Relaxed structures from a DFT study of an In dangling bond (backed by two As and two O) near the interface of Al2O3 on In-terminated InAs(001)

They can include metastable forms and reference structures, such as a clean host or a free molecule. Learned potentials proposed many of the starting structures, and made any amorphous part.

A reaction's end (Al62As40H4In48NO104, net moment 1 μB), relaxed in r2SCAN:
259
Lattice="12.2171 0 0 0 12.2171 0 -0.1269 -0.2775 28.9809" pbc="T T T"
In 3.294 5.419 0.022
O 10.115 10.025 0.009
In 2.698 0.168 0.324
In 8.934 6.122 0.529
In 6.298 8.741 0.507
In 11.927 9.024 0.467
In 6.164 2.955 0.596
In 9.197 11.849 0.618
As 1.373 4.182 1.426
As 4.423 7.315 1.614
As 1.44 10.571 1.75
As 10.716 1.323 1.896
As 4.393 1.486 1.855
As 10.62 7.402 2.042
As 7.384 10.601 1.978
As 7.539 4.564 2.088
In 0.057 5.793 3.212
In 2.975 8.955 3.173
In 9.144 2.926 3.346
In 2.835 3.005 3.316
In 5.886 6.033 3.444
In 9.039 9.029 3.371
In 0.008 12.046 3.423
In 5.872 12.143 3.428
As 7.536 1.415 4.837
As 1.474 7.439 4.759
As 4.407 10.484 4.837
As 1.455 1.419 4.915
As 10.684 4.424 4.855
As 4.384 4.453 4.902
As 7.485 7.539 4.898
As 10.6 10.547 4.873
In 9.063 5.959 6.307
In 12.131 8.953 6.315
In 5.987 2.926 6.361
In 12.108 2.897 6.432
In 2.924 6.008 6.435
In 5.988 9.059 6.416
In 2.951 12.053 6.387
In 9.044 12.08 6.368
As 4.481 1.378 7.891
As 10.539 1.395 7.918
As 1.395 4.454 7.933
As 7.523 4.462 7.868
As 4.49 7.513 7.94
As 10.563 7.475 7.862
As 1.393 10.529 7.869
As 7.513 10.588 7.925
In 2.928 2.899 9.402
In 9.01 2.937 9.425
In 6.002 5.948 9.445
In 12.024 5.933 9.427
In 9.045 9.012 9.391
In 2.981 9.088 9.409
In 12.083 12.068 9.387
In 6.002 12.119 9.462
As 1.415 7.499 10.808
As 1.37 1.393 10.934
As 4.468 4.376 10.946
As 10.553 10.569 10.913
As 7.5 1.452 11.003
As 10.541 4.391 11.016
As 7.543 7.481 10.953
As 4.454 10.629 10.99
In 2.868 5.938 12.329
In 0.004 9.091 12.31
In 5.986 9.016 12.427
In 9.05 -0.104 12.453
In 2.911 -0.036 12.512
In 12.035 2.811 12.545
In 9.031 5.941 12.522
In 5.924 2.882 12.59
As 4.232 7.599 13.799
As 10.769 7.583 13.842
As 7.432 10.649 13.947
As 1.373 4.448 13.954
As 1.343 10.647 13.972
As 7.291 4.539 14.132
As 10.573 1.263 14.185
As 4.378 1.396 14.194
H 7.917 7.143 14.92
In 9.419 9.497 15.15
In 8.673 2.645 15.332
In 3.113 3.295 15.519
In 0.022 6.041 15.509
H 9.38 6.646 15.46
In 2.866 9.202 15.507
In 5.414 6.111 15.568
In 5.81 11.926 15.711
N 8.454 6.944 15.755
In 12.02 11.818 15.765
O 7.147 1.35 16.001
O 4.66 10.142 16.125
H 8.041 6.101 16.177
O 11.136 9.949 16.338
O 3.891 5.001 16.549
O 10.857 5.253 16.723
O 6.387 7.676 16.753
O 1.357 6.742 17.041
O 3.803 7.664 17.074
Al 5.138 8.806 17.182
O 8.354 9.789 17.155
O 1.23 0.093 17.254
O 2.374 2.624 17.359
O 8.923 2.664 17.4
Al 7.981 8.039 17.517
O 1.8 9.645 17.52
Al 2.995 6.121 17.65
Al 7.262 1.359 17.764
O 11.47 1.764 17.779
O 9.807 7.783 17.751
O 6.018 0.075 17.946
O 8.235 5.357 17.938
Al 9.884 6.003 17.889
Al 10.826 9.211 17.915
Al 0.94 1.689 17.965
Al 1.37 8.103 18.173
O 8.672 0.44 18.399
Al 1.881 11.167 18.419
Al 8.68 10.929 18.477
Al 8.238 3.76 18.588
O 5.654 9.635 18.604
Al 9.986 1.733 18.692
O 6.739 2.785 18.749
O 10.435 10.676 18.813
Al 2.95 3.13 18.972
O 2.602 4.86 18.999
O 12.073 8.507 18.999
Al 5.101 11.258 19.012
O 3.432 11.54 18.973
O 7.497 7.732 19.219
O 2.509 7.342 19.284
O 5.531 5.133 19.445
O 1.613 2.121 19.623
O 10.118 5.9 19.599
O 9.238 3.023 19.854
Al 6.413 6.507 19.895
O 8.049 10.197 19.904
O 0.79 11.532 19.898
O 4.244 2.642 20.095
Al 5.808 3.544 20.058
Al 6.57 9.154 20.158
Al 11.199 11.514 20.17
O 10.624 0.937 20.301
O 0.296 6.204 20.396
O 5.296 7.815 20.385
O 11.581 3.39 20.506
Al 1.984 5.673 20.476
Al 11.227 5.043 20.64
Al 11.66 7.835 20.613
Al 3.594 7.913 20.561
O 5.564 10.796 20.77
Al 9.145 6.576 20.964
O 9.906 8.153 21.005
Al 0.865 2.786 21.073
O 7.511 6.081 21.244
O 2.989 9.419 21.238
Al 1.551 -0.066 21.435
Al 10.118 2.391 21.368
Al 8.927 9.74 21.412
O 3.117 6.522 21.525
O 10.617 10.527 21.529
O 3.306 0.089 21.646
O 6.717 3.595 21.58
O 1.738 4.222 21.615
O 5.936 1.1 21.662
Al 4.236 1.65 21.652
O 7.366 8.816 21.915
Al 4.102 10.654 21.933
O 10.173 5.494 21.958
O 0.313 8.285 22.013
O 0.847 1.391 22.13
Al 6.604 11.748 22.237
O 8.787 1.683 22.343
O 8.284 11.185 22.31
Al 1.687 9.339 22.538
O 0.856 10.928 22.479
Al 7.093 2.185 22.613
Al 7.104 5.149 22.721
O 3.833 2.718 22.935
O 11.007 2.969 22.952
O 5.301 5.174 23.007
Al 4.059 6.421 22.988
Al 11.431 10.753 23.11
O 4.845 7.935 23.178
O 5.377 10.941 23.179
Al 8.994 0.201 23.435
Al 1.544 4.574 23.4
Al 6.561 8.169 23.375
O 10.867 0.211 23.502
O 8.467 4.327 23.532
O 0.171 5.608 23.452
O 3.03 10.397 23.602
Al 12.088 1.688 23.672
Al 10.495 4.938 23.655
O 7.176 0.583 23.785
Al 0.048 7.432 23.83
Al 4.803 3.735 23.925
O 1.82 8.226 23.864
O 7.266 6.631 23.952
O 2.88 5.582 24.065
O 6.346 2.845 24.185
O 11.506 9.37 24.199
O 1.1 3.133 24.299
O 10.502 6.722 24.324
Al 4.275 11.323 24.452
O 8.956 11.334 24.932
O 6.598 9.084 24.959
O 4.498 0.701 25.057
Al 8.357 3.623 25.135
Al 2.692 9.18 25.09
O 0.644 0.896 25.248
Al 6.503 1.282 25.332
O 10.093 4.131 25.356
Al 7.51 10.473 25.525
O 4.52 4.5 25.559
Al 7.342 6.402 25.748
O 0.395 7.53 25.71
Al 3.461 5.959 25.751
O 3.58 7.763 25.801
O 4.235 10.162 25.781
O 8.19 2.006 25.901
Al 1.326 2.455 25.905
Al 12.007 9.272 25.921
O 1.459 10.153 26.021
Al 10.469 6.906 26.052
O 7.277 4.627 26.159
Al 5.227 8.439 26.16
O 6.468 11.738 26.212
O 11.406 10.916 26.43
Al 0.7 11.779 26.426
O 5.834 6.842 26.488
O 8.758 7.121 26.485
Al 9.725 11.181 26.538
Al 4.119 1.39 26.643
O 5.668 2.238 26.723
O 2.78 2.378 26.768
Al 5.691 4.037 26.779
Al 10.911 4.036 26.898
O 8.449 9.972 26.918
O 0.184 3.12 27.037
O 10.752 8.438 26.97
O 2.32 5.641 27.062
O 11.426 5.715 27.076
Al 5.141 10.975 27.119
Al 0.789 6.594 27.179
Al 8.738 1.785 27.61
O 4.07 -0.035 27.749
O 9.538 0.223 27.691
O 5.546 9.388 27.707
Al 9.101 8.581 27.772
O 0.974 0.36 27.998
O 10.056 2.906 27.958
H 9.128 5.057 28.035
O 5.04 4.255 28.403
O 0.983 7.579 28.555
O 7.559 1.544 28.847
In 11.947 2.033 28.829
O 8.003 7.729 28.917

A reaction's end (Al62As40H4In48NO104, net moment 1 μB), relaxed in r2SCAN:
259
Lattice="12.2171 0 0 0 12.2171 0 -0.1269 -0.2775 28.9809" pbc="T T T"
In 3.294 5.448 0.006
O 10.118 10.074 0.051
In 2.716 0.215 0.333
In 8.954 6.141 0.516
In 6.304 8.759 0.513
In 11.933 9.049 0.459
In 6.182 2.992 0.579
In 9.191 11.911 0.611
As 1.399 4.184 1.423
As 4.453 7.311 1.628
As 1.48 10.573 1.732
As 10.743 1.354 1.89
As 4.44 1.498 1.862
As 10.653 7.401 2.034
As 7.411 10.619 1.983
As 7.582 4.564 2.089
In 0.098 5.798 3.206
In 3.011 8.96 3.175
In 2.874 3.008 3.316
In 9.18 2.935 3.365
In 5.934 6.023 3.449
In 9.075 9.037 3.352
In 0.045 12.047 3.399
In 5.911 12.148 3.442
As 1.533 7.421 4.767
As 4.462 10.464 4.846
As 1.509 1.394 4.908
As 7.594 1.398 4.856
As 4.448 4.43 4.906
As 10.748 4.412 4.866
As 7.553 7.522 4.895
As 10.657 10.531 4.864
In 9.136 5.949 6.318
In -0.028 8.935 6.314
In 6.045 2.901 6.38
In 12.173 2.868 6.434
In 3.005 5.992 6.437
In 6.049 9.022 6.416
In 3.005 12.029 6.392
In 9.111 12.056 6.375
As 4.558 1.324 7.908
As 10.621 1.355 7.929
As 1.511 4.393 7.922
As 7.597 4.437 7.871
As 10.67 7.426 7.883
As 1.47 10.485 7.878
As 7.597 10.531 7.921
As 4.576 7.473 7.964
In 3.025 2.848 9.432
In 9.082 2.904 9.419
In -0.034 5.884 9.425
In 3.055 9.042 9.429
In 9.131 8.96 9.392
In 12.164 12.017 9.4
In 6.087 5.895 9.48
In 6.079 12.036 9.468
As 1.567 7.414 10.859
As 10.666 10.481 10.914
As 1.47 1.325 10.953
As 7.589 1.377 10.971
As 4.564 4.31 10.992
As 10.683 4.33 10.967
As 7.636 7.441 10.967
As 4.53 10.563 11.023
In 0.099 8.979 12.33
In 3.02 5.881 12.445
In 9.302 6.007 12.446
In 9.155 12.044 12.413
In 12.149 2.768 12.546
In 6.063 8.948 12.478
In 3.015 -0.079 12.561
In 6.009 2.758 12.598
As 7.844 4.227 13.837
As 10.862 7.545 13.899
As 7.496 10.665 13.891
As 1.422 4.394 13.996
As 4.543 7.356 13.954
As 1.493 10.505 13.975
As 10.755 1.099 14.135
As 4.447 1.353 14.286
H 6.929 4.895 14.946
H 7.157 7.631 15.068
In 9.274 9.276 15.158
In 8.901 2.405 15.369
H 8.467 6.719 15.381
In 3.032 9.008 15.431
In -0.04 5.928 15.535
In 3.057 3.194 15.635
N 7.992 7.577 15.644
In 12.102 11.625 15.722
In 5.898 11.793 15.751
O 7.223 1.265 15.98
In 5.478 5.894 16.121
O 4.813 9.939 16.146
O 11.03 9.904 16.29
O 10.701 5.107 16.613
O 3.687 4.922 16.683
O 1.227 6.7 17.083
O 3.711 7.607 17.065
O 8.255 9.806 17.245
O 1.163 0.063 17.261
O 8.871 2.696 17.4
Al 5.06 8.705 17.4
O 2.276 2.561 17.457
O 9.756 7.738 17.534
O 1.76 9.62 17.473
O 6.201 7.354 17.561
Al 7.925 8.037 17.556
O 11.376 1.723 17.706
Al 9.766 5.96 17.742
Al 2.829 6.077 17.75
Al 7.211 1.365 17.751
O 5.963 0.093 17.937
Al 10.732 9.19 17.876
Al 0.824 1.639 18.032
O 8.095 5.376 17.957
Al 1.282 8.11 18.159
O 8.617 0.462 18.409
Al 1.863 11.124 18.383
Al 8.634 10.952 18.515
Al 8.143 3.766 18.588
Al 9.929 1.744 18.663
O 6.644 2.79 18.71
O 5.71 9.684 18.654
O 10.394 10.67 18.795
O 3.417 11.475 18.948
O 11.984 8.513 18.979
Al 2.767 3.097 19.093
O 2.444 4.832 19.093
Al 5.097 11.278 19.055
O 5.426 5.133 19.338
O 2.461 7.362 19.253
O 7.747 7.773 19.392
O 10.051 6.004 19.458
Al 6.39 6.536 19.566
O 1.424 2.096 19.718
O 9.111 2.979 19.845
O 0.784 11.501 19.866
Al 5.704 3.571 20.018
O 8.018 10.29 19.978
O 4.152 2.64 20.126
Al 11.198 11.513 20.128
O 10.622 0.945 20.249
Al 6.585 9.176 20.233
O 11.48 3.507 20.273
O 5.294 7.813 20.268
O 0.213 6.253 20.422
Al 3.587 7.876 20.527
Al 11.082 5.13 20.551
Al 1.849 5.624 20.569
Al 11.607 7.87 20.629
Al 8.943 6.787 20.678
O 5.56 10.791 20.814
O 9.886 8.254 20.986
O 7.393 6.075 21.088
Al 0.554 2.78 21.223
O 3.006 9.385 21.247
Al 10.077 2.381 21.272
Al 1.605 -0.084 21.37
Al 8.937 9.802 21.438
O 6.652 3.604 21.536
O 3.061 6.509 21.506
O 10.626 10.593 21.533
O 3.359 0.04 21.622
O 5.94 1.096 21.639
Al 4.219 1.634 21.667
O 1.567 4.214 21.69
O 10.059 5.686 21.855
O 0.28 8.321 22.028
O 7.356 8.857 21.952
Al 4.119 10.611 21.971
O 1.027 1.33 22.176
Al 6.604 11.755 22.254
O 8.817 1.771 22.406
O 0.889 10.924 22.444
O 8.3 11.231 22.354
Al 1.694 9.335 22.521
Al 7.075 2.204 22.565
O 11.305 2.758 22.567
Al 7.057 5.215 22.597
O 3.896 2.685 22.981
O 5.262 5.208 22.976
Al 4.004 6.435 22.969
O 4.807 7.957 23.117
Al 11.469 10.783 23.092
O 5.398 10.939 23.217
Al 1.382 4.626 23.437
Al 6.518 8.204 23.384
Al 9.007 0.249 23.465
O 8.467 4.483 23.454
O 0.017 5.69 23.504
O 10.895 0.215 23.551
Al -0.011 1.589 23.636
Al 10.271 5.306 23.607
O 3.047 10.399 23.619
O 7.163 0.626 23.776
Al 0.002 7.542 23.827
Al 4.835 3.769 23.91
O 7.216 6.674 23.947
O 1.798 8.254 23.88
O 2.789 5.606 24.048
O 6.433 2.933 24.168
O 11.532 9.431 24.22
O 1.026 3.153 24.319
O 10.394 6.958 24.328
Al 4.281 11.349 24.467
Al 8.292 3.668 25.025
O 6.58 9.11 24.986
O 8.946 11.383 24.956
O 4.516 0.73 25.063
Al 2.702 9.203 25.09
O 0.744 0.871 25.244
O 10.064 4.202 25.225
Al 6.517 1.318 25.325
O 4.526 4.572 25.531
Al 7.508 10.5 25.544
Al 3.394 5.971 25.713
Al 7.345 6.463 25.748
O 0.343 7.558 25.718
O 3.603 7.77 25.781
O 4.227 10.194 25.808
O 8.203 2.052 25.857
Al 1.336 2.465 25.899
Al 12.014 9.317 25.947
O 7.284 4.68 26.122
Al 10.466 6.994 26.072
O 1.473 10.155 26.058
Al 5.231 8.465 26.204
O 6.474 11.775 26.225
O 8.757 7.183 26.509
O 11.421 10.96 26.456
Al 9.736 11.23 26.544
Al 0.735 11.79 26.452
Al 4.129 1.449 26.633
O 5.883 6.9 26.575
O 5.677 2.307 26.686
O 2.794 2.446 26.762
Al 5.698 4.113 26.76
Al 10.894 4.054 26.771
O 8.46 10.021 26.941
O 0.159 3.128 26.993
O 2.287 5.654 27.047
O 11.389 5.73 27.034
O 10.764 8.495 27.027
Al 5.139 11.024 27.13
Al 0.756 6.599 27.173
Al 8.737 1.837 27.565
O 4.078 0.029 27.749
O 9.561 0.284 27.686
O 5.536 9.441 27.74
Al 9.101 8.634 27.809
O 10.039 2.976 27.889
O 0.99 0.403 28.011
H 9.044 5.085 28.007
O 5.046 4.29 28.392
O 0.967 7.56 28.563
O 7.563 1.574 28.808
In 11.915 2.085 28.794
O 8.029 7.772 28.966

A reaction's end (Al62As40H4In48NO104, net moment 1 μB), relaxed in r2SCAN:
259
Lattice="12.2171 0 0 0 12.2171 0 -0.1269 -0.2775 28.9809" pbc="T T T"
In 3.289 5.438 0.024
In 2.688 0.177 0.327
In 8.962 6.129 0.533
In 6.314 8.739 0.502
In 11.946 9.045 0.491
In 6.169 2.971 0.603
In 9.218 11.849 0.619
As 1.389 4.181 1.431
As 4.45 7.314 1.626
As 1.471 10.572 1.77
As 10.741 1.325 1.894
As 4.414 1.478 1.855
As 10.652 7.4 2.05
As 7.41 10.597 1.979
As 7.572 4.563 2.09
In 0.094 5.794 3.226
In 3.018 8.958 3.193
In 2.87 3.007 3.316
In 9.177 2.927 3.357
In 9.068 9.031 3.373
In 0.038 12.053 3.433
In 5.91 12.148 3.432
In 5.929 6.034 3.452
As 7.581 1.406 4.85
As 1.523 7.43 4.775
As 1.502 1.414 4.919
As 4.435 4.443 4.9
As 10.731 4.416 4.868
As 7.535 7.535 4.909
As 4.461 10.481 4.852
As 10.64 10.536 4.874
In 9.127 5.965 6.322
In 12.171 8.943 6.323
In 6.038 2.925 6.372
In 12.166 2.889 6.444
In 2.995 6.002 6.442
In 6.046 9.054 6.433
In 3.005 12.054 6.396
In 9.094 12.065 6.378
As 4.544 1.368 7.906
As 10.605 1.37 7.919
As 1.484 4.43 7.934
As 7.576 4.473 7.87
As 10.633 7.46 7.897
As 1.449 10.514 7.863
As 4.569 7.493 7.959
As 7.582 10.566 7.95
In 3.014 2.895 9.435
In 9.072 2.934 9.392
In 12.145 5.924 9.434
In 9.097 8.981 9.437
In 3.034 9.068 9.396
In 12.145 12.037 9.398
In 6.083 5.943 9.497
In 6.078 12.112 9.475
As 1.538 7.466 10.841
As 1.451 1.359 10.933
As 10.64 10.528 10.935
As 7.572 1.477 10.987
As 10.67 4.328 10.969
As 4.55 4.367 10.997
As 7.623 7.454 11.037
As 4.491 10.623 10.973
In 0.079 9.015 12.335
In 9.155 -0.064 12.404
In 2.991 5.947 12.421
In 5.971 9.026 12.443
In 2.988 -0.044 12.53
In 12.138 2.777 12.547
In 9.239 5.867 12.516
In 6.037 2.893 12.64
H 7.926 7.666 13.797
As 10.863 7.543 13.895
As 7.474 10.761 13.856
As 1.435 4.42 13.967
As 4.439 7.454 13.985
As 1.466 10.568 13.966
As 10.686 1.217 14.183
As 4.457 1.383 14.215
As 7.512 4.485 14.176
N 7.945 7.736 14.81
H 7.015 7.952 15.148
In 9.367 9.461 15.088
H 8.219 6.828 15.173
In 8.782 2.549 15.36
In 3.142 3.246 15.539
In 0.02 5.968 15.512
In 2.947 9.096 15.522
In 12.098 11.714 15.704
In 5.873 11.879 15.717
In 5.687 5.843 15.803
O 7.209 1.302 16.032
O 4.743 10.062 16.162
O 11.079 9.938 16.294
O 3.938 4.92 16.609
O 10.855 5.216 16.741
O 6.516 7.631 16.905
O 1.405 6.708 16.991
O 3.877 7.599 17.22
Al 5.186 8.736 17.24
O 8.331 9.905 17.233
O 1.223 0.056 17.256
O 2.366 2.594 17.372
O 8.949 2.669 17.418
O 9.609 7.783 17.489
O 1.754 9.588 17.497
Al 3.01 6.074 17.646
Al 9.718 6 17.718
Al 7.243 1.356 17.793
O 11.468 1.759 17.805
O 8.102 5.321 17.789
Al 7.897 8.258 17.796
Al 10.704 9.21 17.841
O 6.012 0.064 17.963
Al 0.933 1.654 17.971
Al 1.281 8.051 18.138
Al 1.867 11.106 18.404
O 8.644 0.5 18.509
Al 8.204 3.777 18.552
O 5.796 9.6 18.616
Al 8.673 11.005 18.559
Al 9.988 1.778 18.718
O 6.711 2.798 18.735
O 10.423 10.675 18.816
O 11.926 8.417 18.89
O 3.443 11.397 18.942
Al 2.919 3.136 18.982
O 2.568 4.867 19.007
Al 5.122 11.204 19.001
O 2.374 7.359 19.332
O 5.493 5.139 19.446
O 7.57 7.684 19.433
O 9.974 5.958 19.461
O 1.591 2.113 19.635
O 9.203 3.081 19.862
O 8.047 10.184 19.945
O 0.783 11.527 19.887
Al 6.327 6.507 19.977
O 4.224 2.644 20.093
Al 5.785 3.547 20.056
Al 11.191 11.531 20.165
O 10.613 0.958 20.32
O 0.187 6.178 20.342
Al 6.544 9.178 20.286
O 5.233 7.847 20.374
O 11.539 3.413 20.461
Al 11.069 5.048 20.492
Al 1.898 5.701 20.462
Al 11.608 7.818 20.574
Al 3.516 7.923 20.553
Al 9.014 6.65 20.843
O 5.544 10.775 20.78
O 9.876 8.18 20.988
Al 0.811 2.813 21.058
O 2.96 9.438 21.241
O 7.427 6.089 21.304
Al 1.53 -0.037 21.42
Al 10.083 2.417 21.37
O 3.07 6.523 21.518
Al 8.932 9.754 21.451
O 10.604 10.558 21.537
O 3.287 0.096 21.618
Al 4.214 1.657 21.649
O 6.679 3.597 21.583
O 1.696 4.238 21.601
O 5.913 1.098 21.665
O 10.078 5.532 21.853
O 0.299 8.298 21.946
Al 4.071 10.664 21.943
O 7.346 8.833 21.978
O 0.818 1.414 22.121
O 8.759 1.698 22.35
O 8.269 11.202 22.326
Al 6.589 11.765 22.271
Al 1.645 9.356 22.512
O 0.839 10.958 22.474
Al 7.063 2.195 22.613
Al 7.062 5.15 22.759
O 3.805 2.71 22.94
O 10.984 2.998 22.918
O 5.252 5.178 23.006
Al 4.01 6.427 22.982
Al 11.418 10.791 23.112
O 4.818 7.934 23.167
O 5.354 10.949 23.185
Al 1.482 4.597 23.374
O 0.114 5.638 23.403
Al 6.526 8.161 23.419
Al 8.975 0.221 23.45
O 10.843 0.241 23.516
O 8.455 4.345 23.529
Al 10.433 4.987 23.575
O 3.012 10.412 23.601
Al 12.065 1.72 23.661
O 7.152 0.596 23.794
Al 0.009 7.452 23.795
O 1.791 8.239 23.832
Al 4.765 3.74 23.926
O 7.209 6.622 24.003
O 2.826 5.584 24.059
O 6.32 2.864 24.182
O 11.5 9.381 24.166
O 1.053 3.16 24.289
O 10.455 6.755 24.283
Al 4.256 11.329 24.463
O 8.932 11.339 24.94
O 6.567 9.09 24.988
O 4.482 0.709 25.059
Al 8.355 3.645 25.14
Al 2.676 9.182 25.065
O 0.638 0.912 25.235
Al 6.485 1.301 25.338
O 10.083 4.161 25.335
Al 7.488 10.479 25.546
O 4.502 4.529 25.558
Al 3.405 5.957 25.738
O 0.372 7.531 25.675
Al 7.316 6.411 25.793
O 3.57 7.758 25.776
O 4.211 10.166 25.791
O 8.178 2.02 25.893
Al 1.31 2.474 25.889
Al 11.995 9.282 25.896
Al 10.449 6.915 26.017
O 1.444 10.157 26
O 7.26 4.632 26.171
Al 5.201 8.445 26.195
O 6.447 11.75 26.221
O 11.396 10.933 26.395
Al 0.693 11.789 26.409
O 8.749 7.124 26.492
Al 9.715 11.183 26.541
Al 4.099 1.407 26.639
O 5.836 6.872 26.571
O 5.648 2.254 26.719
O 2.77 2.41 26.742
Al 5.668 4.051 26.781
Al 10.901 4.053 26.876
O 10.733 8.456 26.922
O 8.433 9.982 26.936
O 0.176 3.139 27.028
O 2.289 5.654 27.066
O 11.406 5.735 27.061
Al 5.116 10.991 27.125
Al 0.762 6.615 27.162
Al 8.733 1.793 27.602
O 4.046 -0.014 27.745
O 9.535 0.231 27.689
O 5.515 9.411 27.731
Al 9.111 8.586 27.765
O 10.052 2.915 27.938
O 0.97 0.364 27.986
H 9.125 5.061 28.035
O 5.027 4.26 28.409
O 0.973 7.624 28.516
O 7.553 1.56 28.837
In 11.942 2.045 28.813
O 8.032 7.742 28.933
O 10.02 9.758 28.968
